| formula | symmetry | theory | result |
|---|---|---|---|
| Y4RhSnGe4 | C2/m | r2SCAN | resistivity times mean free path along worst axis 54.9 ×10⁻¹⁶ Ω m² |
| La2MgPt4Si3 | P-4m2 | r2SCAN | electrons per atom (filled shells, Si 3p) 2.9; band centre from the Fermi level (filled shells, Si 3p) -3.77 eV |
| Y12Ni6Pb | Im-3 | r2SCAN | mean Bader basin volume (Y) 20.3 Å³; mean Bader basin volume (Ni) 26.3 Å³; mean Bader basin volume (Pb) 48.5 Å³ |
| HfNbN | P4/nmm | r2SCAN | calculated band gap with spin-orbit coupling 0.00 eV |